Sr2ZrSnO6 (space group P4/mbm) by r²SCAN (remark: doubtful: it includes the strain energy of another functional's geometry) → formation energy -3.08 eV per atom
hexagonal gallium mononitride by PBEsol+D3(BJ) → elastic Debye temperature 598.0 K; vs experimental value: Debye temperature 600 K (298 K)
BiNbSe4 (space group P-6m2, hexagonal) by optB88-vdW → formation energy -0.34 eV per atom
rock salt nickelous oxide by r2SCAN+rVV10 (remark: not the ground state) → bulk modulus 223 GPa; vs experimental value: bulk modulus 195 GPa (bunsenite, adiabatic, compression data refitted with Birch-Murnaghan equation)
WVS4 (space group P-6m2, hexagonal), +3% shear strain between [0001] and [11-20] by PBE+D3(BJ) → magnetic moment 0.13 μB per atom
K2AgCl3 (space group P-3m1, trigonal) by GGA-PBEsol (remark: without LO-TO splitting) → highest zone-center phonon 204 cm⁻¹
L12 Cu3Ag (space group Pm-3m), +2% biaxial strain in the (001) plane by DFT-LDA (remark: doubtful) → density of states within about 0.2 eV of the Fermi level 0.274 states/eV per atom
SnCO4 (space group C2/m) by GGA-PBEsol → electron effective mass 0.51 electron masses
Hf2N2O (space group Cmc21) by B3LYP → computed band gap 4.84 eV
VAl3O6 (space group R3, rhombohedral) by GGA-PBE → lattice constant a 4.888 Å, lattice constant c 13.30 Å, density 4.125 g/cm³, mean distance to the nearest neighbour 1.887 Å, shortest distance from O to its first shell of neighbours 1.859 Å, longest distance from O to its first shell of neighbours 2.077 Å
MgAl2HfO6 (space group P4/mmm) by r²SCAN → density 6.204 g/cm³, mean distance to the nearest neighbour 1.948 Å, lattice constant a 3.595 Å, lattice constant c 7.306 Å, mean distance from the Mg site to its 12 nearest neighbours 2.651 Å
MnFePtCo5 (space group Pmmm, orthorhombic) by GGA-PBE → magnetic moment 1.76 μB per atom